First-principles data

Calculations on hexagonal Rh3Ta(0001) surface [P63/mmc] (t_film = 19.9 Å) with BEEF-vdW yield a density of electronic states g(E) within roughly 0.2 eV on either side of the Fermi level of 0.770 states/eV per atom.
With HSEsol, we obtain for hexagonal Hg2Ca(11-20) surface [P6/mmm] (t_film = 7.3 Å) (remark: doubtful) a density of electronic states g(E) within roughly 0.2 eV on either side of the Fermi level of 0.619 states/eV per atom.
Calculations on orthorhombic Co3FeGe(001) surface [Cmcm] (t_film = 7.9 Å) with optB88-vdW yield a density of electronic states g(E) within roughly 0.2 eV on either side of the Fermi level of 0.982 states/eV per atom, an electron spin polarization in an energy window around E_F of -56.45 % and a largest local spin magnetic moment μ_spin of 2.932 Bohr magnetons.
With DFT-LDA, we obtain for NbCo [Pnma] a density of electronic states g(E) within roughly 0.2 eV on either side of the Fermi level of 0.714 states/eV per atom.
Calculations on monoclinic AuLa4Br5(010) surface [C2/m] (t_film = 6.1 Å) with r²SCAN yield a density of electronic states g(E) within roughly 0.2 eV on either side of the Fermi level of 0.686 states/eV per atom.
With GGA-PBEsol, we obtain for monoclinic GaPt2Si(001) surface [P21/m] (t_film = 18.7 Å) a density of electronic states g(E) within roughly 0.2 eV on either side of the Fermi level of 0.301 states/eV per atom.
With GGA-PBEsol, we obtain for rhombohedral AlZn4(0001) surface [R-3m] (t_film = 10.9 Å) a density of electronic states g(E) within roughly 0.2 eV on either side of the Fermi level of 0.322 states/eV per atom.
With GGA-PBEsol, we obtain for Mn2ZrGe2 [I4/mmm] a density of electronic states g(E) within roughly 0.2 eV on either side of the Fermi level of 0.446 states/eV per atom, an electron spin polarization in an energy window around E_F of 8.12 %, an isotropic shear modulus μ (Hill approximation) of 70.48 GPa, an isotropic Young's modulus in the Voigt–Reuss–Hill (VRH) scheme of 184.4 GPa, a c11 of 210.0 GPa and a c12 of 159.1 GPa.